Within DFT-r2SCAN, Sc2FeNi4AlB2 (P4/mbm) is found to have a magnetic moment of 0.00 μ_B/atom.
Within DFT-r2SCAN, Ca4SiO2 (Amm2) is found to have a formation enthalpy of -2.05 eV per atom.